First-principles data

## C12H12CuN10O6 (space group P-1)
r2SCAN+rVV10 results
number of electrons in occupied 3d states per Cu atom: 9.3
centroid of the occupied Cu 3d PDOS (E_VBM = 0): -2.09 eV
number of electrons in occupied 2p states per C atom: 2.8
centroid of the occupied C 2p PDOS (E_VBM = 0): -5.24 eV
number of electrons in occupied 2p states per O atom: 4.5
centroid of the occupied O 2p PDOS (E_VBM = 0): -3.53 eV

## BiCdCs2H (space group P21/m)
r2SCAN+rVV10 results
number of electrons in occupied 6p states per Bi atom: 4.6
centroid of the occupied Bi 6p PDOS (E_VBM = 0): -0.73 eV
number of electrons in occupied 1s states per H atom: 1.6
centroid of the occupied H 1s PDOS (E_VBM = 0): -3.24 eV

## Os4LaB4 (space group P42/n)
r²SCAN results
number of electrons in occupied 2p states per B atom: 2.5
band center ε_2p − EF of occupied B states: -4.68 eV

## Al5CoNb (space group P4/mmm)
r²SCAN results
number of electrons in occupied 4d states per Nb atom: 4.7
band center ε_4d − EF of occupied Nb states: -2.87 eV
number of electrons in occupied 3d states per Co atom: 8.2
band center ε_3d − EF of occupied Co states: -2.19 eV
number of electrons in occupied 3p states per Al atom: 2.1
band center ε_3p − EF of occupied Al states: -4.18 eV